Relaxed structures from a DFT study of interstitial H at the (-111) twin boundary in monoclinic HfO2

They can include metastable forms and reference structures, such as a clean host or a free molecule. Learned potentials proposed many of the starting structures, and made any amorphous part.

A periodic cell (HHf120O240, charge -1), relaxed in r2SCAN:
361
Lattice="10.2331 -6.5272 0 9.9524 6.5272 0 3.0351 1.2752 31.4417" pbc="T T T"
O 1.642 0.687 0.04
O 8.371 0.685 0.04
O 15.098 0.686 0.04
O 10.012 -2.752 0.267
O 6.506 3.775 0.267
O 13.234 3.774 0.267
Hf 9.94 -4.962 0.521
O 6.262 -0.596 0.473
O 12.989 -0.596 0.471
Hf 6.435 1.565 0.521
Hf 13.163 1.565 0.521
O 9.484 5.931 0.47
Hf 8.269 -1.403 0.734
Hf 14.997 -1.403 0.733
Hf 11.493 5.125 0.732
Hf 5.057 -2.094 1.135
Hf 11.785 -2.093 1.138
Hf 8.281 4.433 1.135
O 6.978 -2.963 1.231
O 13.705 -2.963 1.23
Hf 3.257 1.522 1.248
Hf 9.986 1.522 1.247
Hf 16.714 1.522 1.247
O 10.201 3.564 1.23
O 3.47 -0.639 1.581
O 10.198 -0.639 1.583
O 16.926 -0.639 1.581
O 11.505 -4.112 1.833
O 8 2.414 1.831
O 14.729 2.414 1.829
O 8.723 -4.922 2.147
O 5.218 1.607 2.148
O 11.946 1.604 2.147
O 7.992 -0.96 2.794
O 14.719 -0.96 2.793
O 11.215 5.569 2.79
O 5.213 -1.793 3.175
O 11.941 -1.792 3.178
O 8.436 4.735 3.175
O 3.019 1.31 3.418
O 9.747 1.31 3.418
O 16.476 1.311 3.417
Hf 3.199 -0.879 3.706
Hf 9.926 -0.877 3.709
Hf 16.653 -0.878 3.706
O 9.771 -2.917 3.832
O 6.265 3.61 3.831
O 12.993 3.609 3.828
Hf 11.719 -3.835 3.983
Hf 8.213 2.692 3.979
Hf 14.942 2.692 3.978
Hf 8.477 -4.478 4.15
Hf 4.97 2.049 4.152
Hf 11.7 2.047 4.151
O 10.423 -5.365 4.317
O 6.917 1.163 4.315
O 13.646 1.162 4.314
Hf 6.732 -0.869 4.406
Hf 13.459 -0.87 4.407
Hf 9.956 5.657 4.403
O 6.964 -3.061 4.715
O 13.689 -3.062 4.718
O 10.185 3.465 4.715
O 4.74 0.022 4.908
O 11.468 0.022 4.912
O 18.196 0.023 4.907
O 8.653 -0.76 5.299
O 15.38 -0.762 5.295
O 11.876 5.761 5.293
O 11.51 -3.388 5.973
O 8.005 3.136 5.968
O 14.734 3.137 5.965
O 8.709 -4.209 6.336
O 5.202 2.32 6.338
O 11.929 2.317 6.334
O 9.705 5.431 6.549
O 6.483 -1.098 6.552
O 13.209 -1.098 6.554
Hf 6.721 -3.292 6.863
Hf 13.443 -3.293 6.873
Hf 9.94 3.233 6.864
O 3.023 1.199 6.974
O 9.754 1.2 6.989
O 16.48 1.201 6.979
Hf 4.973 0.308 7.116
Hf 11.698 0.309 7.125
Hf 18.428 0.308 7.113
Hf 1.725 -0.355 7.303
Hf 8.456 -0.358 7.311
Hf 15.18 -0.355 7.304
O 3.672 -1.249 7.415
O 10.403 -1.25 7.422
O 17.126 -1.247 7.415
Hf 13.436 3.246 7.549
Hf 10.216 -3.282 7.562
Hf 6.707 3.247 7.555
O 10.453 -5.474 7.866
O 6.954 1.052 7.864
O 13.671 1.053 7.86
O 8.23 -2.373 8.069
O 14.954 -2.368 8.072
O 11.449 4.154 8.062
O 8.644 3.356 8.441
O 15.373 3.355 8.434
O 12.153 -3.185 8.454
O 4.769 0.721 9.101
O 11.497 0.707 9.124
O 18.227 0.713 9.102
O 1.964 -0.09 9.477
O 8.703 -0.087 9.501
O 15.409 -0.073 9.488
O 9.973 -3.507 9.701
O 6.465 3.017 9.691
O 13.197 3.014 9.688
Hf 6.704 0.83 10.02
Hf 13.418 0.818 10.015
Hf 20.158 0.819 10.019
O 6.524 -1.205 10.115
O 13.24 -1.215 10.123
O 9.734 5.318 10.126
Hf 8.466 -2.1 10.276
Hf 15.183 -2.095 10.271
Hf 11.682 4.425 10.26
Hf 8.436 3.763 10.447
Hf 15.171 3.786 10.435
Hf 11.946 -2.767 10.476
O 17.107 2.871 10.544
O 13.9 -3.658 10.581
O 10.389 2.864 10.565
Hf 3.483 0.833 10.699
Hf 10.209 0.831 10.739
Hf 16.942 0.839 10.691
O 10.428 -1.362 11.023
O 17.148 -1.351 10.981
O 13.645 5.171 10.987
O 11.724 -4.809 11.225
O 8.219 1.742 11.232
O 14.944 1.749 11.241
O 5.413 0.918 11.585
O 12.163 0.926 11.618
O 18.854 0.976 11.587
O 11.461 4.848 12.245
O 8.259 -1.744 12.283
O 14.961 -1.639 12.265
O 12.162 -2.501 12.62
O 8.644 4.061 12.598
O 15.411 4.077 12.576
O 3.238 0.581 12.826
O 16.689 0.593 12.821
O 9.96 0.583 12.859
Hf 16.909 -1.57 13.149
O 6.449 2.919 13.133
Hf 10.213 -1.594 13.192
O 13.214 2.923 13.173
Hf 13.42 4.957 13.151
O 10.017 -3.68 13.267
H 20.492 0.392 13.313
Hf 15.119 2.067 13.31
Hf 11.907 -4.552 13.397
Hf 8.372 2.057 13.402
Hf 5.173 1.357 13.638
Hf 18.571 1.368 13.639
Hf 11.922 1.352 13.661
O 7.132 0.491 13.792
Hf 7.014 -1.594 13.884
Hf 13.742 -1.608 13.904
O 13.937 0.556 13.93
Hf 10.222 4.835 13.854
O 13.716 -3.776 14.108
O 16.945 2.706 14.124
O 10.28 2.752 14.057
O 5.046 -0.738 14.382
O 11.828 -0.695 14.358
O 18.628 -0.665 14.381
O 8.926 -1.327 14.735
O 15.69 -1.337 14.715
O 12.105 5.177 14.694
O 11.73 -5.359 15.246
O 8.127 2.715 15.436
O 18.849 2.141 15.525
O 5.335 2.174 15.497
O 12.082 2.19 15.537
O 14.85 3.159 15.675
O 11.631 -3.005 15.889
O 10.088 4.591 16.049
O 6.989 -1.959 16.065
O 13.761 -1.926 16.075
O 10.268 0.36 16.184
O 17.01 0.378 16.159
Hf 13.562 -4.134 16.289
Hf 10.152 2.403 16.333
O 3.674 0.323 16.392
Hf 16.89 2.436 16.356
Hf 5.034 -1.163 16.534
Hf 11.778 -1.076 16.576
Hf 18.557 -0.937 16.613
Hf 11.695 6.111 16.617
Hf 15.211 -0.562 16.724
Hf 8.461 -0.539 16.747
O 6.497 0.299 16.927
O 13.265 0.333 16.936
Hf 10.254 -4.089 16.971
Hf 6.657 2.345 16.963
Hf 13.422 2.394 17.005
O 16.727 -1.975 17.246
O 19.909 0.372 17.161
O 13.119 4.543 17.272
O 9.878 -1.924 17.362
O 8.607 1.533 17.598
O 15.357 1.522 17.565
O 12.141 -4.937 17.66
O 4.643 2.514 17.91
O 18.116 2.559 17.937
O 11.364 2.507 17.952
O 12.101 -1.644 18.535
O 8.619 4.791 18.503
O 15.325 4.814 18.498
O 14.933 -0.875 18.851
O 8.156 -0.831 18.898
O 11.411 5.691 18.875
O 10.365 -3.905 19.185
O 6.852 2.594 19.156
O 13.598 2.588 19.166
Hf 16.891 -1.775 19.429
Hf 13.349 4.791 19.41
Hf 10.132 -1.737 19.47
O 10.343 0.311 19.526
O 17.105 0.293 19.46
O 3.624 0.298 19.552
Hf 11.877 -5.341 19.694
Hf 8.373 1.2 19.698
Hf 15.126 1.18 19.675
Hf 4.874 1.872 19.847
Hf 11.62 1.862 19.881
Hf 18.361 1.868 19.859
O 13.171 -3.788 20.113
Hf 6.639 -1.758 20.111
Hf 13.386 -1.759 20.111
O 9.665 2.736 20.12
O 16.398 2.721 20.085
Hf 9.899 4.775 20.099
O 6.402 0.433 20.429
O 13.155 0.422 20.42
O 19.87 0.426 20.427
O 8.62 -2.641 20.671
O 15.37 -2.642 20.66
O 11.863 3.881 20.655
O 11.443 -1.812 21.035
O 7.934 4.716 21.01
O 14.653 4.693 21.007
O 8.59 0.696 21.692
O 15.334 0.695 21.674
O 11.813 7.237 21.702
O 4.665 1.56 22.071
O 11.397 1.55 22.063
O 18.122 1.554 22.054
O 6.876 -1.545 22.273
O 13.62 -1.546 22.276
O 10.113 4.982 22.27
Hf 6.638 0.645 22.567
Hf 13.379 0.637 22.565
Hf 20.104 0.645 22.572
O 10.341 -3.842 22.668
O 6.847 2.684 22.659
O 13.57 2.677 22.664
Hf 8.385 -2.955 22.835
Hf 15.121 -2.956 22.831
Hf 11.615 3.571 22.832
Hf 11.642 -2.3 23.005
Hf 8.14 4.229 22.991
Hf 14.86 4.229 22.989
O 9.683 -1.41 23.199
O 16.421 -1.411 23.19
O 12.91 5.117 23.189
Hf 3.153 0.637 23.266
Hf 9.878 0.632 23.266
Hf 16.614 0.632 23.26
O 13.148 -3.703 23.58
O 9.647 2.822 23.573
O 16.372 2.821 23.572
O 5.136 -0.288 23.791
O 11.869 -0.287 23.791
O 18.597 -0.285 23.79
O 7.929 0.58 24.167
O 14.665 0.573 24.159
O 21.387 0.579 24.172
O 15.322 -3.434 24.83
O 11.815 3.095 24.829
O 18.543 3.09 24.832
O 11.402 -2.613 25.196
O 7.9 3.914 25.188
O 14.626 3.912 25.19
O 16.846 0.85 25.421
O 3.389 0.851 25.426
O 10.117 0.85 25.423
Hf 13.381 -3.495 25.736
Hf 9.875 3.033 25.733
Hf 16.603 3.032 25.733
O 6.868 -1.458 25.756
O 13.597 -1.457 25.756
O 10.092 5.07 25.759
Hf 11.635 -0.591 25.953
Hf 18.364 -0.592 25.951
Hf 14.859 5.934 25.951
Hf 8.144 0.091 26.142
Hf 14.874 0.091 26.14
Hf 11.369 6.619 26.145
O 6.175 0.967 26.341
O 12.905 0.968 26.335
O 19.631 0.967 26.343
Hf 9.883 -3.511 26.394
Hf 6.381 3.016 26.391
Hf 13.109 3.017 26.391
O 9.659 -1.323 26.669
O 16.389 -1.324 26.667
O 12.883 5.203 26.668
O 11.858 -4.408 26.975
O 8.354 2.119 26.972
O 15.083 2.117 26.972
O 11.147 2.969 27.35
O 14.653 -3.556 27.351
O 17.873 2.971 27.351
O 11.88 -1.261 27.894
O 18.608 -1.263 27.893
O 15.104 5.264 27.893
O 7.93 -0.231 28.291
O 14.659 -0.232 28.288
O 11.154 6.295 28.292
O 10.123 -3.304 28.531
O 6.62 3.223 28.529
O 13.348 3.223 28.528
Hf 9.842 -1.121 28.827
Hf 16.571 -1.122 28.825
Hf 13.066 5.405 28.826
O 3.321 0.946 28.917
O 10.049 0.946 28.918
O 16.778 0.946 28.917
Hf 8.057 1.807 29.107
Hf 14.787 1.807 29.106
Hf 21.515 1.807 29.108
Hf 4.756 2.401 29.32
Hf 11.485 2.401 29.32
Hf 18.213 2.4 29.32
Hf 13.108 -1.165 29.487
Hf 9.602 5.362 29.487
Hf 16.331 5.362 29.487
O 6.226 0.908 29.641
O 12.955 0.908 29.639
O 19.683 0.908 29.64
O 13.033 -3.325 29.776
O 9.528 3.202 29.776
O 16.257 3.202 29.776
O 8.404 -1.97 30.091
O 15.133 -1.972 30.087
O 11.629 4.554 30.088
O 11.159 -0.964 30.316
O 17.887 -0.964 30.315
O 14.383 5.563 30.315
O 7.562 2.588 31.123
O 14.29 2.588 31.122
O 21.02 2.588 31.122

A periodic cell (HHf120O240, charge -1), relaxed in r2SCAN:
361
Lattice="10.2331 -6.5272 0 9.9524 6.5272 0 3.0351 1.2752 31.4417" pbc="T T T"
O 1.638 0.724 0.058
O 8.367 0.725 0.059
O 15.095 0.725 0.059
O 10.004 -2.715 0.286
O 6.499 3.812 0.287
O 13.228 3.812 0.287
Hf 9.936 -4.924 0.54
O 6.258 -0.558 0.487
O 12.987 -0.558 0.487
Hf 6.432 1.603 0.539
Hf 13.161 1.603 0.541
O 9.482 5.97 0.488
Hf 8.267 -1.364 0.752
Hf 14.996 -1.364 0.753
Hf 11.491 5.163 0.753
Hf 11.784 -2.056 1.149
Hf 5.055 -2.056 1.15
Hf 8.278 4.471 1.15
O 6.976 -2.924 1.25
O 13.705 -2.924 1.251
Hf 3.254 1.561 1.264
Hf 9.983 1.561 1.265
Hf 16.712 1.561 1.266
O 10.2 3.603 1.251
O 3.469 -0.599 1.597
O 10.198 -0.599 1.597
O 16.927 -0.599 1.597
O 11.504 -4.074 1.846
O 7.999 2.454 1.846
O 14.728 2.454 1.848
O 8.721 -4.884 2.165
O 5.217 1.641 2.163
O 11.946 1.643 2.165
O 7.993 -0.916 2.807
O 14.722 -0.915 2.808
O 11.218 5.61 2.809
O 5.215 -1.75 3.191
O 11.944 -1.751 3.19
O 8.439 4.777 3.191
O 3.02 1.351 3.434
O 9.748 1.352 3.434
O 16.477 1.351 3.435
Hf 3.202 -0.836 3.723
Hf 9.931 -0.836 3.721
Hf 16.659 -0.836 3.723
O 9.771 -2.875 3.842
O 6.267 3.651 3.841
O 12.997 3.652 3.845
Hf 11.721 -3.793 3.994
Hf 8.217 2.734 3.995
Hf 14.946 2.735 3.998
Hf 8.478 -4.435 4.168
Hf 4.975 2.091 4.165
Hf 11.703 2.091 4.167
O 10.425 -5.322 4.331
O 6.921 1.205 4.332
O 13.651 1.205 4.334
Hf 6.735 -0.829 4.419
Hf 13.464 -0.827 4.42
Hf 9.959 5.7 4.421
O 6.966 -3.019 4.73
O 13.695 -3.019 4.728
O 10.192 3.509 4.729
O 4.744 0.064 4.925
O 11.473 0.065 4.921
O 18.201 0.065 4.925
O 8.657 -0.722 5.309
O 15.386 -0.724 5.311
O 11.882 5.808 5.312
O 11.516 -3.343 5.98
O 8.011 3.188 5.98
O 14.74 3.186 5.986
O 5.209 2.364 6.347
O 8.713 -4.162 6.351
O 11.94 2.365 6.351
O 6.488 -1.054 6.566
O 13.217 -1.052 6.565
O 9.713 5.473 6.567
Hf 6.723 -3.248 6.886
Hf 13.454 -3.247 6.877
Hf 9.951 3.28 6.879
O 3.034 1.246 6.999
O 9.759 1.246 6.987
O 16.489 1.244 6.99
Hf 4.981 0.353 7.129
Hf 11.708 0.355 7.128
Hf 18.436 0.354 7.13
Hf 1.736 -0.311 7.322
Hf 8.461 -0.309 7.318
Hf 15.191 -0.31 7.323
O 3.683 -1.202 7.435
O 10.407 -1.201 7.431
O 17.139 -1.202 7.438
Hf 10.218 -3.233 7.566
Hf 6.715 3.291 7.566
Hf 13.448 3.292 7.574
O 10.464 -5.427 7.868
O 6.956 1.101 7.869
O 13.687 1.1 7.876
O 8.235 -2.323 8.083
O 14.964 -2.326 8.078
O 11.463 4.201 8.083
O 12.158 -3.125 8.448
O 8.653 3.391 8.45
O 15.385 3.386 8.464
O 4.79 0.754 9.126
O 11.508 0.761 9.114
O 18.239 0.769 9.121
O 1.978 -0.031 9.508
O 8.694 -0.025 9.501
O 15.434 -0.032 9.504
O 9.984 -3.462 9.705
O 6.479 3.063 9.706
O 13.207 3.064 9.713
Hf 6.708 0.866 10.029
Hf 13.44 0.879 10.032
Hf 20.163 0.872 10.021
O 6.522 -1.167 10.123
O 13.256 -1.155 10.129
O 9.751 5.368 10.106
Hf 15.2 -2.053 10.284
Hf 8.467 -2.046 10.287
Hf 11.694 4.478 10.288
Hf 11.955 -2.691 10.449
Hf 8.451 3.836 10.451
Hf 15.182 3.815 10.483
O 13.901 -3.618 10.564
O 10.389 2.924 10.568
O 17.138 2.916 10.59
Hf 3.514 0.874 10.724
Hf 10.229 0.887 10.714
Hf 16.958 0.883 10.729
O 10.427 -1.304 11.001
O 17.16 -1.302 11.002
O 13.655 5.212 11.015
O 11.736 -4.738 11.239
O 8.228 1.795 11.252
O 14.966 1.777 11.258
O 5.451 0.974 11.628
O 12.138 1.018 11.587
O 18.908 0.964 11.616
O 14.983 -1.675 12.276
O 8.229 -1.593 12.274
O 11.463 4.895 12.284
O 12.186 -2.422 12.582
O 8.681 4.122 12.588
O 15.397 4.089 12.613
O 3.247 0.632 12.832
O 9.975 0.638 12.838
O 16.72 0.639 12.845
O 9.986 -3.563 13.18
Hf 10.187 -1.524 13.181
Hf 16.936 -1.521 13.173
O 6.485 2.967 13.204
O 13.219 2.95 13.236
Hf 13.431 4.99 13.191
Hf 11.904 -4.44 13.288
Hf 8.394 2.105 13.316
Hf 15.123 2.049 13.394
O 13.812 0.491 13.679
Hf 5.184 1.405 13.696
Hf 11.905 1.38 13.659
Hf 18.652 1.407 13.676
Hf 7.01 -1.564 13.908
Hf 13.737 -1.574 13.888
O 20.647 0.589 13.922
Hf 10.246 4.959 13.914
O 7.196 0.603 13.951
O 10.187 2.761 14.147
O 16.954 2.802 14.119
O 13.675 -3.798 14.158
O 5.086 -0.663 14.375
O 11.782 -0.715 14.394
O 18.537 -0.685 14.4
O 8.927 -1.306 14.742
O 15.666 -1.255 14.729
O 12.154 5.235 14.747
H 15.422 1.206 15.241
O 12.086 2.217 15.533
O 18.793 2.213 15.536
O 5.338 2.252 15.549
O 8.11 3.196 15.729
O 11.595 -3.284 15.773
O 14.78 3.408 15.814
O 6.975 -1.927 16.096
O 13.71 -1.915 16.071
O 10.219 4.582 16.099
O 3.54 0.387 16.223
O 10.277 0.367 16.223
Hf 16.794 2.405 16.298
Hf 13.623 -4.065 16.377
Hf 10.138 2.43 16.36
Hf 11.764 -1.112 16.538
O 17.153 0.337 16.476
Hf 5.013 -1.103 16.559
Hf 18.502 -1.147 16.568
Hf 15.217 -0.441 16.674
Hf 8.444 -0.534 16.75
Hf 11.675 6.011 16.759
O 6.475 0.341 16.941
O 19.951 0.327 16.942
O 13.21 0.35 16.914
Hf 10.142 -4.13 17.03
Hf 6.666 2.406 17.028
Hf 13.392 2.429 17.031
O 16.61 -1.974 17.319
O 9.893 -1.936 17.338
O 13.09 4.609 17.371
O 12.083 -4.995 17.594
O 8.588 1.524 17.587
O 15.303 1.579 17.617
O 4.622 2.533 17.976
O 11.366 2.535 17.962
O 18.071 2.536 17.951
O 12.094 -1.668 18.517
O 8.582 4.847 18.534
O 15.299 4.883 18.539
O 8.155 -0.825 18.9
O 14.888 -0.809 18.884
O 11.369 5.71 18.919
O 10.346 -3.903 19.196
O 6.847 2.614 19.198
O 13.564 2.629 19.211
Hf 16.84 -1.715 19.443
Hf 10.127 -1.722 19.463
O 10.335 0.326 19.538
Hf 13.34 4.815 19.483
O 3.596 0.333 19.551
O 17.053 0.323 19.58
Hf 11.86 -5.311 19.715
Hf 8.364 1.209 19.709
Hf 15.088 1.208 19.711
Hf 4.869 1.891 19.903
Hf 11.599 1.892 19.904
Hf 18.311 1.899 19.876
O 13.146 -3.765 20.119
Hf 6.628 -1.731 20.127
Hf 13.369 -1.725 20.113
O 9.646 2.756 20.109
O 16.367 2.763 20.12
Hf 9.85 4.798 20.139
O 13.12 0.45 20.448
O 6.392 0.451 20.453
O 19.841 0.457 20.451
O 8.613 -2.615 20.683
O 15.341 -2.614 20.676
O 11.829 3.91 20.694
O 11.424 -1.792 21.035
O 18.14 -1.805 21.037
O 14.642 4.737 21.052
O 8.575 0.736 21.708
O 15.296 0.743 21.717
O 22.027 0.733 21.711
O 4.644 1.587 22.087
O 11.374 1.585 22.086
O 18.101 1.591 22.093
O 6.867 -1.515 22.298
O 13.597 -1.514 22.292
O 10.085 5.014 22.299
Hf 6.626 0.671 22.592
Hf 13.357 0.673 22.594
Hf 20.076 0.678 22.59
O 10.329 -3.811 22.686
O 6.819 2.712 22.69
O 13.547 2.715 22.693
Hf 8.371 -2.923 22.853
Hf 15.098 -2.921 22.855
Hf 11.593 3.605 22.861
Hf 11.626 -2.267 23.015
Hf 8.114 4.26 23.016
Hf 14.847 4.258 23.027
O 9.672 -1.377 23.208
O 16.395 -1.376 23.211
O 12.889 5.151 23.218
Hf 3.129 0.666 23.288
Hf 9.862 0.664 23.288
Hf 16.59 0.668 23.287
O 13.132 -3.672 23.598
O 9.626 2.854 23.598
O 16.354 2.855 23.602
O 5.119 -0.254 23.814
O 11.85 -0.255 23.814
O 18.574 -0.255 23.813
O 7.916 0.606 24.187
O 14.642 0.61 24.191
O 21.369 0.612 24.188
O 15.303 -3.398 24.852
O 11.798 3.125 24.856
O 18.529 3.129 24.853
O 11.388 -2.579 25.212
O 7.882 3.947 25.214
O 14.611 3.948 25.217
O 3.372 0.885 25.445
O 10.101 0.884 25.445
O 16.83 0.885 25.446
Hf 13.365 -3.459 25.757
O 6.852 -1.423 25.779
O 13.582 -1.423 25.78
Hf 9.859 3.067 25.758
Hf 16.59 3.067 25.759
O 10.077 5.104 25.778
Hf 11.621 -0.558 25.974
Hf 18.348 -0.557 25.973
Hf 14.844 5.971 25.975
Hf 8.13 0.125 26.166
Hf 14.859 0.126 26.168
Hf 11.353 6.653 26.165
Hf 9.871 -3.476 26.413
O 6.16 1.003 26.361
O 12.889 1.002 26.365
O 19.617 1.002 26.362
Hf 6.365 3.051 26.413
Hf 13.093 3.051 26.417
O 9.647 -1.289 26.69
O 16.375 -1.289 26.69
O 12.87 5.239 26.691
O 11.845 -4.374 26.994
O 8.34 2.152 26.994
O 15.069 2.153 26.996
O 14.638 -3.52 27.372
O 11.133 3.008 27.374
O 17.863 3.007 27.373
O 11.869 -1.229 27.915
O 18.597 -1.228 27.914
O 15.092 5.3 27.915
O 7.92 -0.196 28.311
O 14.649 -0.196 28.313
O 11.144 6.331 28.312
O 10.112 -3.269 28.551
O 6.607 3.259 28.55
O 13.336 3.259 28.552
Hf 9.833 -1.086 28.848
Hf 16.562 -1.086 28.849
Hf 13.056 5.442 28.849
O 3.311 0.982 28.937
O 10.04 0.982 28.937
O 16.769 0.982 28.937
Hf 8.049 1.843 29.129
Hf 14.778 1.843 29.13
Hf 21.506 1.844 29.129
Hf 4.748 2.436 29.341
Hf 11.476 2.435 29.341
Hf 18.205 2.435 29.341
Hf 13.098 -1.13 29.508
Hf 9.593 5.398 29.508
Hf 16.322 5.397 29.508
O 6.218 0.944 29.66
O 12.946 0.943 29.661
O 19.675 0.944 29.661
O 13.027 -3.288 29.795
O 9.522 3.239 29.795
O 16.251 3.239 29.795
O 8.397 -1.931 30.115
O 15.126 -1.932 30.115
O 11.621 4.596 30.115
O 11.151 -0.928 30.335
O 17.88 -0.928 30.335
O 14.375 5.6 30.335
O 7.558 2.626 31.139
O 14.287 2.626 31.14
O 21.015 2.626 31.14
